First-principles data

Task: estimate the DFT-r2SCAN result for scheelite-type PbWO4 (I41/a).
Answer: elastic modulus C33 98.9 GPa, elastic modulus C44 25.8 GPa and elastic modulus C66 40.9 GPa

Q: What does PBE+D3 give for AlTi4N3 (P63/mmc)?
A: The elastic modulus C33 is 393 GPa, the elastic modulus C44 is 175 GPa and the elastic modulus C66 is 162 GPa.

Q: What does DFT-PBEsol give for corundum-type divanadium trioxide?
A: The elastic modulus C33 is 433 GPa, the elastic modulus C44 is 166 GPa and the elastic modulus C66 is 102 GPa.
As measured, it has a C33 of 332 GPa (trigonal, single crystal, 293 K, ultrasonic) and a C44 of 80 GPa (high-temperature metallic phase, 273 K).

Q: What does revPBE+D3 give for half-Heusler ErPdSb?
A: The elastic modulus C33 is 165 GPa, the elastic modulus C44 is 54.8 GPa and the elastic modulus C66 is 54.8 GPa.